{"formula": "Sc4PTe4", "sg": "C2/m, no. 12", "xc": "OFR2", "remark": "doubtful: it includes the strain energy of another functional's geometry", "ΔE_f [eV per atom]": -1.41}
{"formula": "Li2RbPSe4", "sg": "I-42m, no. 121", "xc": "vdW-DF-C09", "ΔE_f [eV per atom]": -0.87}
{"formula": "LiSrCuClF5", "sg": "P1, no. 1", "xc": "TM", "remark": "doubtful: it includes the strain energy of another functional's geometry", "ΔE_f [eV per atom]": -2.49}
{"formula": "Pb2HgSn2S5", "sg": "R-3m, no. 166", "xc": "DFT (PBEsol)", "ΔE_f [eV per atom]": -0.42}
{"formula": "PbCd2SSe2", "sg": "P-3m1, no. 164", "xc": "DFT (r2SCAN)", "ΔE_f [eV per atom]": -0.66}
{"formula": "WNbMo4", "sg": "P-3m1, no. 164", "xc": "PET-OMat-S (machine-learned potential)", "ΔE_f [eV per atom]": -0.05}
{"formula": "Ba2Pt2RhAuB4", "sg": "C222, no. 21", "xc": "DFT (PBEsol)", "ΔE_f [eV per atom]": -0.25}
{"formula": "CsMgN3O6", "sg": "R3, no. 146", "xc": "PBEsol+D3(BJ)", "ΔE_f [eV per atom]": -1.05}
{"formula": "NbTi2Ru", "sg": "P4/mmm", "xc": "DFT (r2SCAN)", "ΔE_f [eV per atom]": -0.40}
{"formula": "TiIr2Ga", "sg": "I4/mmm, no. 139", "xc": "DFT-LDA", "ΔE_f [eV per atom]": -0.79}
{"formula": "GaAl3P2Sb2", "sg": "P-4m2, no. 115", "xc": "PET-MAD-S 1.6 (machine-learned potential)", "ΔE_f [eV per atom]": -0.43}
{"formula": "Sc2OS", "sg": "R-3m", "xc": "DFT-LDA", "ΔE_f [eV per atom]": -2.68}
{"formula": "Ta6Cd3Ag", "sg": "Amm2, no. 38", "xc": "DFT (PBEsol)", "ΔE_f [eV per atom]": 0.15}
{"formula": "CdBe3Se3Te", "sg": "R3m, no. 160", "xc": "SevenNet-l3i5 (machine-learned potential)", "ΔE_f [eV per atom]": -0.60}
{"formula": "silver(I) selenate (Ag2SeO4)", "sg": "Fddd, no. 70", "lab value": "formation enthalpy -420.5 kJ/mol (298 K)", "xc": "DFT (PBEsol)", "ΔE_f [eV per atom]": -0.44}
{"formula": "AlBNP", "sg": "Pmm2", "xc": "PET-MAD-S 1.6 (machine-learned potential)", "remark": "doubtful: it relaxed to a cell whose proportions differ from the given one's by over 8%", "ΔE_f [eV per atom]": -0.42}
{"formula": "ordered Mg0.8Zn0.2O", "sg": "Immm, no. 71", "xc": "TM", "ΔE_f [eV per atom]": -2.56}
{"formula": "WTi5C3N3", "sg": "P4mm, no. 99", "xc": "hybrid DFT (HSE06)", "ΔE_f [eV per atom]": -1.23}
{"formula": "NiGaAs", "sg": "P4/nmm, no. 129", "xc": "DFT (r2SCAN)", "ΔE_f [eV per atom]": -0.17}
{"formula": "Ga7P3As3Sb", "sg": "R3m, no. 160", "xc": "DFT (PBEsol)", "ΔE_f [eV per atom]": -0.29}
{"formula": "Ti2VMo2", "sg": "R-3m, no. 166", "xc": "hybrid DFT (HSE06)", "remark": "doubtful: it includes the strain energy of another functional's geometry", "ΔE_f [eV per atom]": -0.04}
{"formula": "lead(II) titanate (PbTiO3)", "sg": "P21/m, no. 11", "lab value": "PbTiO3 (tetragonal, P4mm): formation enthalpy -1145.2 kJ/mol (298 K)", "xc": "DFT (r2SCAN)", "ΔE_f [eV per atom]": -2.53}
{"formula": "Ag3VSSe3", "sg": "R3m, no. 160", "xc": "hybrid DFT (HSE06)", "ΔE_f [eV per atom]": -0.46}
{"formula": "HgSiS", "sg": "Pmn21, no. 31", "xc": "SCAN+rVV10", "ΔE_f [eV per atom]": -0.07}
{"formula": "Sr3AlO", "sg": "Pm-3m", "xc": "vdW-DF-C09", "ΔE_f [eV per atom]": -1.39}
{"formula": "PtAl7", "sg": "Fm-3m, no. 225", "xc": "vdW-DF3-opt1", "ΔE_f [eV per atom]": -0.24}
{"formula": "Nb6RhNi", "sg": "Pm-3, no. 200", "xc": "r2SCAN+rVV10", "ΔE_f [eV per atom]": -0.19}
{"formula": "In2Ga4P3Sb3", "sg": "P3m1, no. 156", "xc": "DFT (r2SCAN)", "ΔE_f [eV per atom]": -0.30}
{"formula": "Bi3Sb2Se", "sg": "P-3m1, no. 164", "xc": "PET-MAD-S 1.6 (machine-learned potential)", "ΔE_f [eV per atom]": -0.06}
{"formula": "nickel cyanamide (NiCN2)", "sg": "P-6m2, no. 187", "xc": "PET-OMat-S (machine-learned potential)", "ΔE_f [eV per atom]": 0.18}
{"formula": "Ta4CN3", "sg": "Pm, no. 6", "xc": "hybrid DFT (HSE06)", "ΔE_f [eV per atom]": -0.83}
{"formula": "RbKTe", "sg": "P4/nmm", "xc": "DFT (PBEsol)", "ΔE_f [eV per atom]": -0.98}